Simulation summary

Crystal  Space group  Theory  Calculated band gap with spin-orbit coupling [eV]
AuZnGa  F-43m, No. 216  DFT-r2SCAN  0.00